DFT results

Mn₃Co₃Si₂(11-20) surface (space group #160), t_film = 3.9 Å; HSE06 (remark: doubtful); spin polarization near the Fermi level: 23.28 %
CrAl₈ (space group #139), neutral V_Al (next to 10 Al and 2 Cr), 27-atom supercell; PBEsol (remark: doubtful); spin polarization near the Fermi level: -5.17 %; M_tot per cell: 5.721 Bohr magnetons
Pt5NiCu6 (space group Immm), (001) surface, 5.7 Å film; PBEsol; spin polarization near the Fermi level: -29.81 %; maximum site-projected spin moment: 0.606 Bohr magnetons
Co₆BSn₂(111) surface (space group #225), t_film = 4.3 Å; HSE06 (remark: doubtful); spin polarization near the Fermi level: 42.09 %
CoIn₅(100) surface (space group #140), t_film = 3.5 Å; WC (remark: doubtful: the smearing may have much effect on the result); spin polarization near the Fermi level: 0.80 %; maximum site-projected spin moment: 0.101 Bohr magnetons
EuLaI₄ (space group #15), Sr_Eu, 1 out of 4; r2SCAN; spin polarization near the Fermi level: 22.58 %; M_tot per cell: 21.63 Bohr magnetons; maximum site-projected spin moment: 6.996 Bohr magnetons
Fr₂AgF₆ (space group #225), neutral Cuᵢ, 36-atom supercell; PBEsol; spin polarization near the Fermi level: 72.00 %; maximum site-projected spin moment: 1.019 Bohr magnetons
MoNi₁₄Ge (space group #123); r2SCAN (remark: doubtful: the average over energy may be far from the value at the Fermi level itself, and can even change the other way); spin polarization near the Fermi level: -54.19 %